Computed values

[r2SCAN meta-GGA] Co3TaTi2 (P4/mmm, No. 123): color coordinate L* = 75, CIELAB a* (+ red, − green) = 1, b* (CIELAB color) = -3, metric chroma C*_ab = 3
[r2SCAN meta-GGA] CuCoBa2N (P4/mmm, No. 123): color coordinate L* = 71, CIELAB a* (+ red, − green) = -2, b* (CIELAB color) = 0.00, metric chroma C*_ab = 2
[r2SCAN meta-GGA] AgPt2Ca5 (I4/mcm, No. 140): color coordinate L* = 81, CIELAB a* (+ red, − green) = -1, b* (CIELAB color) = 14, metric chroma C*_ab = 14
[r2SCAN meta-GGA] Zn4Pt3RhSr2 (P-4m2, No. 115): color coordinate L* = 81, CIELAB a* (+ red, − green) = 1, b* (CIELAB color) = 5, metric chroma C*_ab = 6
[r2SCAN+rVV10] YBi3 (Pmm2): color coordinate L* = 81, CIELAB a* (+ red, − green) = 0.00, b* (CIELAB color) = -1, metric chroma C*_ab = 1
[r2SCAN meta-GGA] Al5CoLa (P4/mmm, No. 123): color coordinate L* = 77, CIELAB a* (+ red, − green) = -3, b* (CIELAB color) = -5, metric chroma C*_ab = 6
[r2SCAN meta-GGA] Ga3Ru2Ca (P6/mmm, No. 191): color coordinate L* = 70, CIELAB a* (+ red, − green) = -3, b* (CIELAB color) = 1, metric chroma C*_ab = 3
[r2SCAN meta-GGA] ScMg2Pd3 (Cmmm): color coordinate L* = 79, CIELAB a* (+ red, − green) = 6, b* (CIELAB color) = 11, metric chroma C*_ab = 12
[r2SCAN meta-GGA] NbTiGeC (P-6m2, No. 187): color coordinate L* = 74, CIELAB a* (+ red, − green) = 2, b* (CIELAB color) = 0.00, metric chroma C*_ab = 2
[r2SCAN meta-GGA] AlIr2Sr2 (Immm, No. 71): color coordinate L* = 73, CIELAB a* (+ red, − green) = 2, b* (CIELAB color) = 6, metric chroma C*_ab = 6
[r2SCAN meta-GGA] Al3Pd12Ti (P4/mmm, No. 123): color coordinate L* = 84, CIELAB a* (+ red, − green) = -2, b* (CIELAB color) = 4, metric chroma C*_ab = 5
[r2SCAN+rVV10] La6Si2BiTe3 (C2/m, No. 12): color coordinate L* = 65, CIELAB a* (+ red, − green) = -2, b* (CIELAB color) = -3, metric chroma C*_ab = 3
[r2SCAN meta-GGA] Ir2Sr2Ge2B (C2/m, No. 12): color coordinate L* = 68, CIELAB a* (+ red, − green) = 1, b* (CIELAB color) = 0.00, metric chroma C*_ab = 1
[r2SCAN meta-GGA] Ga3LaCa2 (Cmmm, No. 65): color coordinate L* = 83, CIELAB a* (+ red, − green) = -2, b* (CIELAB color) = 3, metric chroma C*_ab = 3
[r2SCAN meta-GGA] Sc6GeS5 (C2/m, No. 12): color coordinate L* = 60, CIELAB a* (+ red, − green) = -9, b* (CIELAB color) = -7, metric chroma C*_ab = 11
[r2SCAN+rVV10] YSr2Se3 (P-3m1, No. 164): color coordinate L* = 30, CIELAB a* (+ red, − green) = 4, b* (CIELAB color) = -19, metric chroma C*_ab = 19